At the r2SCAN level, a neutral missing oxygen atom in NiGaO₃ (P-1) (oxygen-rich environment) shows a formation energy E_f of 2.26 eV. At the r2SCAN level, a neutral missing magnesium atom in BaMg₂Bi₂ (P-3m1) (magnesium-rich environment) shows a formation energy E_f of 2.46 eV. At the r2SCAN level, a neutral missing tin atom in La₃Ru₂Sn₃ (C2/m) (tin-rich environment) shows a formation energy E_f of 1.53 eV. According to r2SCAN, a neutral missing manganese atom in Mn₂Pd₃Sn (C2/m) (manganese-rich environment) has a formation energy E_f of 0.94 eV. At the r2SCAN level, a neutral missing zinc atom in Ir₃Zn₈ (C2/m) (zinc-rich environment) shows a formation energy E_f of 0.74 eV. At the r2SCAN+rVV10 level, a neutral Se vacancy in Tb6HgSe4 (C2/m) (Se-rich) shows a formation energy E_f of 4.73 eV. According to r2SCAN+U, a neutral missing oxygen atom in manganese metasilicate clinopyroxene (oxygen-rich environment) has a formation energy E_f of 5.78 eV. According to r2SCAN, a neutral Fe vacancy in Fe3GaGe2 (P6/mmm) (Fe-rich) has a formation energy E_f of 1.37 eV. According to r2SCAN+U, a neutral missing tungsten atom in trirutile Cr₂WO₆ (tungsten-rich environment) has a formation energy E_f of 11.51 eV. According to r2SCAN+rVV10, a neutral Zn vacancy in AgCuZnGeTe4 (I-4) (Zn-rich) has a formation energy E_f of 1.31 eV. According to r2SCAN, a neutral missing oxygen atom in Mg₂NiIrO₆ (P2₁/c) (oxygen-rich environment) has a formation energy E_f of 2.70 eV. According to r2SCAN+rVV10, a neutral missing indium atom in ZnInAsSe (R3m) (indium-rich environment) has a formation energy E_f of 3.47 eV.